Simulation summary

Crystal, Symmetry, Method, Heat of formation [eV/atom]
YGaF6, Fm-3m, PBEsol, -3.38